Compound; Case; Method; Remark; E_vac − E_F [eV]
GeSc2SeTe3; ultrathin sheet; rev-vdW-DF2; doubtful; 5.77
YZrCl2; ultrathin sheet, in-plane ε_xx = ε_yy = +3.6%; r2SCAN; doubtful; 4.82
HfZrTe2Se2; ultrathin sheet, in-plane ε_xx = ε_yy = +0.8%; PBE; -; 4.80
TiSSe; ultrathin sheet; optB88-vdW; doubtful; 5.65
Ga2Te2S; sheet, on the lattice of In2Te2S; HSEsol; doubtful: this k-mesh is coarse for a metal; 5.84
HfPtSe10; ultrathin sheet, in the HfZrSe10 lattice; HSE06; doubtful: this k-mesh is coarse for a metal; 5.12
HfTiS2Se2; ultrathin sheet; PBEsol; -; 5.50
PdTaNbTe6; ultrathin sheet; PBEsol; -; 4.77
tantalum disulphide; ultrathin sheet; PBEsol; -; 5.98
WVS4; sheet, +3% biaxial strain in its plane; r2SCAN; -; 6.07
titanium(IV) selenide; ultrathin sheet; PBE; -; 5.38
PdPtAsI; ultrathin sheet, in-plane ε_xx = ε_yy = +1%; PBE; doubtful; 4.80
Pt2SeTe; sheet, on the lattice of Pt2STe; PBE+SOC; doubtful; 4.41
MoSnS4; sheet, on the lattice of ZrSnS4; PBE; -; 5.80
TiSnS4; ultrathin sheet; PBEsol; doubtful; 6.31
HfSnSeS3; ultrathin sheet, -1% uniaxial strain along the shortest lattice vector; PBE; -; 6.34